Calculated properties

crystal & symmetry & system & theory & result & experiment \\
\hline
Zn$_{12}$As$_{7}$Te$_{2}$ & P1 & - & r2SCAN & density 5.61 g/cm³; energy above competing phases 28 meV/atom; cohesive energy 2.27 eV/atom; states at Fermi level 0.17 per eV per atom & - \\
ZnBe4S5 & Cmc21 & - & r2SCAN & density 2.82 g/cm³; energy above competing phases 19 meV/atom; cohesive energy 4.29 eV/atom & - \\
tetragonal chalcocite (copper(I) sulfide) & - & - & r2SCAN & density 6.06 g/cm³; energy above competing phases 24 meV/atom; cohesive energy 3.77 eV/atom & density 5.93 g/cm³ (tetragonal, quenched high-pressure form, specific gravity); Cu2S (phase not stated): cohesive energy 3.55 eV per atom (heats of formation) \\
TiTaCo & I4mm & - & PBEsol & density 11.01 g/cm³; energy above competing phases 64 meV/atom; states at Fermi level 0.64 per eV per atom & - \\
α-GeTe & R3m & - & r2SCAN+rVV10 & density 6.12 g/cm³; cohesive energy 3.33 eV/atom & density 6.18 g/cm³ (rhombohedral, 300 K), cohesive energy 3.05 eV per atom (heats of formation) \\
Ca$_{6}$Ge$_{8}$SbO$_{24}$ & C2 & - & r2SCAN & density 4.70 g/cm³; energy above competing phases 49 meV/atom; cohesive energy 5.24 eV/atom & - \\
Sr$_{2}$Cu$_{2}$Ga & Immm & - & r2SCAN & density 5.10 g/cm³; cohesive energy 3.04 eV/atom; states at Fermi level 0.582 per eV per atom & - \\
CaLa$_{4}$Te$_{4}$ & I4/m & - & r2SCAN & density 5.63 g/cm³; energy above competing phases 111 meV/atom; cohesive energy 4.53 eV/atom; states at Fermi level 0.71 per eV per atom & - \\
Ba$_{2}$Gd$_{5}$Sb$_{3}$Te$_{4}$ & P3m1 & - & r2SCAN & density 6.80 g/cm³; energy above competing phases 59 meV/atom; cohesive energy 4.53 eV/atom; states at Fermi level 0.21 per eV per atom & - \\
MgV2F12 & R-3 & - & r2SCAN+U+rVV10 & density 3.27 g/cm³; energy above competing phases -22 meV/atom & - \\
ordered Cs$_{0.5}$Na$_{0.5}$HfTa$_{16}$Bi$_{2}$ & P4mm & - & r2SCAN+rVV10 & density 14.64 g/cm³; energy above competing phases 61 meV/atom; states at Fermi level 1.07 per eV per atom & - \\
PbNi$_{2}$O$_{3}$ & P4/nmm & - & r2SCAN+U & density 7.90 g/cm³ & - \\
Os$_{2}$GeSi$_{2}$ & Pbcn & - & PBEsol & density 11.81 g/cm³; energy above competing phases 30 meV/atom & - \\
Ti$_{8}$IrPt$_{7}$Ge$_{8}$ & F$\bar{4}$3m & - & r2SCAN & density 9.96 g/cm³; energy above competing phases 3 meV/atom; cohesive energy 5.75 eV/atom; states at Fermi level 0.40 per eV per atom & - \\
Cd4Nb3SbO14 & R-3m & - & r2SCAN & density 6.39 g/cm³; energy above competing phases 5 meV/atom; cohesive energy 5.13 eV/atom & - \\
Ag23Hg(AsO4)7(SO4) & C2 & - & HSE06 & density 6.45 g/cm³; energy above competing phases 22 meV/atom & - \\
Ba$_{6}$Sr$_{4}$La$_{2}$Cu$_{3}$O$_{6}$N$_{6}$ & Fmmm & - & PBEsol & density 5.90 g/cm³; energy above competing phases 52 meV/atom; states at Fermi level 0.28 per eV per atom & - \\
TbNi3GaB & P6/mmm & - & r2SCAN & density 8.94 g/cm³; energy above competing phases -26 meV/atom; states at Fermi level 0.58 per eV per atom & - \\
V$_{3}$Ni$_{4}$ & I4/mmm & - & r2SCAN & density 8.06 g/cm³; energy above competing phases 53 meV/atom; cohesive energy 4.82 eV/atom; states at Fermi level 0.84 per eV per atom & - \\
ordered IrTe$_{1.5}$S$_{0.5}$ & P6$_{3}$/mmc & spin-restricted & r2SCAN+rVV10 & density 9.76 g/cm³; cohesive energy 4.60 eV/atom; states at Fermi level 0.311 per eV per atom & - \\
Tm2CrO6 & C2/c & - & r2SCAN & density 7.67 g/cm³; energy above competing phases 17 meV/atom & - \\
WMnIr$_{2}$ & P4/mmm & - & r2SCAN & density 18.03 g/cm³; energy above competing phases 5 meV/atom; cohesive energy 6.74 eV/atom; states at Fermi level 0.49 per eV per atom & - \\
ordered MoSe$_{0.25}$S$_{1.75}$ & P6$_{3}$mc & - & r2SCAN & density 4.91 g/cm³; energy above competing phases 1 meV/atom; cohesive energy 4.74 eV/atom & - \\
Mn11Pd21 & P4/mmm & - & r2SCAN & density 9.92 g/cm³; energy above competing phases 22 meV/atom; cohesive energy 4.24 eV/atom; states at Fermi level 0.45 per eV per atom & - \\